When BBaCu2Se4 (space group I-42m, tetragonal) is calculated with r2SCAN, the interband contribution to ε2 at 0.5 eV is 26, the interband contribution to ε2 at 0.75 eV is 8.1, the interband contribution to ε2 at 1 eV is 3.4, the interband contribution to ε2 at 1.25 eV is 2.9, the interband contribution to ε2 at 1.5 eV is 2.4 and the interband contribution to ε2 at 2 eV is 1.1.
When KTb(SeO4)2 (space group P-3) is calculated with r2SCAN, the average K Bader charge is 0.90 e, the average Tb Bader charge is 2.34 e, the average Se Bader charge is 3.03 e and the average O Bader charge is -1.16 e.
We ran r2SCAN on MnCoAlSi (space group Pmmm) and found that its magnetization M is 0.19 μB per atom.
When CuNbRh2 (space group P4/mmm, tetragonal) is calculated with r2SCAN, the Nb-site Vzz is -0.66 ×10²¹ V/m², the asymmetry parameter of the electric field gradient at Nb is 0.00, the magnitude of the Nb quadrupole coupling constant is 5.12 MHz, the highest pure quadrupole resonance frequency of niobium is 0.853 MHz, the Rh-site Vzz is -7.26 ×10²¹ V/m² and the asymmetry parameter of the electric field gradient at Rh is 0.76.
When CaZn2(AsO4)2·4H2O (space group Pc, monoclinic) is calculated with r2SCAN, the me* (DOS) is 0.50 m₀, the Nc at room temperature is 9e+18 cm⁻³, the energy of the next conduction band above the lowest one is 1.23 eV, the hole effective mass is 26 m₀, the density-of-states mass md* for holes is 13 m₀ and the hole effective density of states (Nv) at room temperature is 1.1e+21 cm⁻³.
When HgO24P6Zr4 (space group R-3, rhombohedral) is calculated with r2SCAN, the P-site Vzz is -1.50 ×10²¹ V/m² and the asymmetry parameter of the electric field gradient at P is 0.86.
We ran r2SCAN+rVV10 shifted to the HSE06 gap on SbSe6Tb2Tl3 (space group C2/m, monoclinic) (remark: 4f levels left out) and found that its calculated absorption onset relative to the band gap is 0.77 eV, its optical absorption edge at 10 μm⁻¹ (direct transitions only) is 2.12 eV, its α_dir(589 nm) is 9.5 per μm and its ideal PCE at 0.5 μm absorber thickness (direct transitions only) is 13.3 %.
When BiCuO2 (space group C2/m, monoclinic) is calculated with r2SCAN, the elastic constant C44 is 17.0 GPa, the elastic constant C55 is 19.3 GPa, the elastic constant C66 is 6.8 GPa, the elastic constant C15 is 12.7 GPa, the elastic constant C25 is 7.9 GPa and the elastic constant C35 is -1.0 GPa.
When ScCoSn2 (space group Cmcm) is calculated with r2SCAN, the Sc-site Vzz is -1.82 ×10²¹ V/m², the asymmetry parameter of the electric field gradient at Sc is 0.76, the magnitude of the Sc quadrupole coupling constant is 9.70 MHz, the highest pure quadrupole resonance frequency of scandium is 1.95 MHz, the Co-site Vzz is -3.95 ×10²¹ V/m² and the asymmetry parameter of the electric field gradient at Co is 0.98.
We ran r2SCAN shifted to the HSE06 gap on H5Na7O (space group Cmcm, orthorhombic) and found that its optical absorption edge at 1 μm⁻¹ (direct transitions only) is 3.86 eV, its calculated absorption onset relative to the band gap is 0.05 eV, its optical absorption edge at 10 μm⁻¹ (direct transitions only) is 4.69 eV, its α_dir(589 nm) is 0.00 per μm and its ideal PCE at 0.5 μm absorber thickness (direct transitions only) is 0.1 %.
When BiScO4 (space group P2/c) is calculated with HSE06, the calculated Eg is 2.58 eV.
When Ni4Sc3Zr (space group R-3m, rhombohedral) is calculated with r2SCAN, the N(EF) is 0.68 per eV per atom.
We ran r2SCAN on Ti6CrGa2 (space group P-62m) and found that its magnetization M is 0.00 μB per atom.
We ran r2SCAN+U+rVV10 on MnFe2I6Br2 (space group P-3) and found that its average electron effective mass is 13.00 m₀.
When Re2O4Cl5 (space group P1) is calculated with HSE06, the calculated smallest direct band-gap energy Eg,dir is 2.80 eV.
When Pt5Si (space group C2/m, monoclinic) is calculated with r2SCAN, the elastic constant C11 is 221 GPa, the elastic constant C12 is 189 GPa, the elastic constant C13 is 136 GPa, the elastic constant C22 is 324 GPa, the elastic constant C23 is 233 GPa and the elastic constant C33 is 276 GPa.
We ran r2SCAN on AuCd3 (space group P6_3cm, hexagonal) and found that its plasma energy is 5.95 eV, its root-mean-square Fermi velocity is 11.6 ×10⁵ m/s, its interconnect figure of merit ρλ is 17.0 ×10⁻¹⁶ Ω m², its lowest plasma frequency ωp is 5.24 eV, its largest principal plasma frequency is 6.28 eV and its resistivity–mean free path product along the best axis is 15.8 ×10⁻¹⁶ Ω m².
We ran r2SCAN on RhS8Sn4 (space group R-3m, rhombohedral) and found that its nearest-neighbour bond length d(Rh–S) is 2.44 Å and its nearest-neighbour bond length d(Sn–S) is 2.58 Å.
When Ag2Y3Zn4 (space group C2/m, monoclinic) is calculated with r2SCAN, the real part of the dielectric function at 633 nm is -10 and the imaginary dielectric function ε2(633 nm) is 9.4.
We ran r2SCAN on CdIO6Rh (space group P-31c, trigonal) and found that its number of 4d electrons per cadmium atom in filled states is 9.9, its centre of gravity of the occupied Cd 4d states with respect to the top of the valence band is -7.23 eV, its number of 4d electrons per rhodium atom in filled states is 7.2, its centre of gravity of the occupied Rh 4d states with respect to the top of the valence band is -2.21 eV, its number of 5p electrons per iodine atom in filled states is 1.5 and its centre of gravity of the occupied I 5p states with respect to the top of the valence band is -7.49 eV.
We ran r2SCAN on Al3IrNi2Ti3 (space group P-62m, hexagonal) and found that its magnitude of the Ni quadrupole coupling constant is 15.6 MHz, its highest pure quadrupole resonance frequency of nickel is 7.81 MHz, its Al-site Vzz is 1.90 ×10²¹ V/m², its asymmetry parameter of the electric field gradient at Al is 0.77, its magnitude of the Al quadrupole coupling constant is 6.73 MHz and its highest pure quadrupole resonance frequency of aluminum is 1.85 MHz.
When CaLaMgZn (space group F-43m, cubic) is calculated with r2SCAN, the plasma energy is 3.97 eV, the root-mean-square Fermi velocity is 4.37 ×10⁵ m/s and the interconnect figure of merit ρλ is 14.3 ×10⁻¹⁶ Ω m².
When CaLa5 (space group P-62m) is calculated with r2SCAN, the product of resistivity and electron mean free path along the least favourable axis is 35.6 ×10⁻¹⁶ Ω m².
We ran HSE06 on CsO6TlV2 (space group C2/c, monoclinic) and found that its calculated Eg is 3.92 eV.
We ran r2SCAN shifted to the HSE06 gap on AlFO6P2 (space group C2/c, monoclinic) and found that its index of refraction along c at a wavelength of 589 nm is 1.52, its refractive index for 589 nm light polarised parallel to the b-axis is 1.53 and its refractive index at 589 nm normal to the bc plane is 1.55.
We ran r2SCAN+rVV10 on BaCu2GeSe4 (space group I222, orthorhombic) and found that its volume is 25.4 Å³/atom.
When PdSe4Te2 (space group Cmmm, orthorhombic) is calculated with r2SCAN+rVV10, the average atomic basin volume of palladium from Bader analysis is 16.6 Å3, the average atomic basin volume of tellurium from Bader analysis is 27.3 Å3 and the average atomic basin volume of selenium from Bader analysis is 28.1 Å3.
When RuSi2Zr2 (space group P4/mbm, tetragonal) is calculated with r2SCAN, the heat of formation is -0.96 eV/atom.
We ran r2SCAN on Ir2Sb2TiZr (space group Pm, monoclinic) and found that its number of 4d electrons per zirconium atom in filled states is 3.0, its centre of gravity of the occupied Zr 4d states with respect to the top of the valence band is -2.30 eV, its number of 3d electrons per titanium atom in filled states is 2.8, its centre of gravity of the occupied Ti 3d states with respect to the top of the valence band is -1.66 eV, its number of 5d electrons per iridium atom in filled states is 8.1 and its centre of gravity of the occupied Ir 5d states with respect to the top of the valence band is -2.89 eV.
When Pd2TaTi3 (space group P4/mmm, tetragonal) is calculated with r2SCAN, the partial DOS of Ti 3d states at EF per eV and Ti atom is 1.24, the partial DOS of Ta 5d states at EF per eV and Ta atom is 0.53 and the partial DOS of Pd 4d states at EF per eV and Pd atom is 0.26.
When Hf5N5Sc (space group C2/m, monoclinic) is calculated with r2SCAN, the calculated band gap including spin-orbit coupling is 0.00 eV.
When Pd2RhTi2 (space group Cmcm, orthorhombic) is calculated with r2SCAN, the number of 3d electrons per titanium atom in filled states is 2.7, the occupied Ti 3d band center relative to the Fermi level is -2.62 eV, the number of 4d electrons per rhodium atom in filled states is 8.3, the occupied Rh 4d band center relative to the Fermi level is -3.24 eV, the number of 4d electrons per palladium atom in filled states is 9.2 and the occupied Pd 4d band center relative to the Fermi level is -3.73 eV.